DFT results

| formula | symmetry | case | theory | remark | result |
|---|---|---|---|---|---|
| orthorhombic BaVS$_3$(010) slab | - | 5.7 Å thick | HSE06 hybrid DFT | doubtful | computed band gap 0.83 eV |
| Al1 Cu2 Pt1(010) slab | C2/m, monoclinic | 4.2 Å thick | HSE06 hybrid DFT | doubtful: it includes the strain energy of another functional's geometry | surface energy 1.92 J/m2 |